{"compound": "Ge at the Σ11 (332) symmetric tilt grain boundary about [1-10] in bcc Mo", "system": "1 solute atom per 0.93 nm²", "method": "r2SCAN", "remark": "not checked against measurements", "ΔE_seg,FS from substitutional bulk Mo, minimum-energy site on either fracture surface, negative if bound [eV]": -1.98}
{"compound": "hafnium at the coincidence-lattice interface of molybdenum (110) with the oxygen-terminated (0001) face of α-quartz SiO2", "system": "Γ = 1/1.19 atoms/nm², 17:6 interface supercell, twisted by 4.7°, SiO2 lattice strained -0.9% and -4.3%", "method": "r2SCAN", "remark": "not checked against measurements; an idealized interface, with no sites tried inside the SiO2; the partner has distorted; the conductor would break within itself first; the fracture surfaces are metastable; the bare oxygen-rich face may have a lower form", "surface segregation energy, substitutional solute in bulk Mo to the Mo fracture surface, negative if bound [eV]": -0.79}
{"compound": "Sc segregant at the N-terminated Mo(110)/TiN(111) coincidence interface", "system": "Γ = 1/0.98 atoms/nm², 14:13 interface supercell, twisted by 0.8°, TiN lattice strained 0.2% and -2.7%", "method": "r2SCAN", "remark": "not checked against measurements; an idealized interface, with no sites tried inside the TiN; the fracture surfaces are metastable", "free-surface segregation energy of a substitutional solute in bulk molybdenum, segregated to the TiN fracture surface (negative if bound) [eV]": -4.96}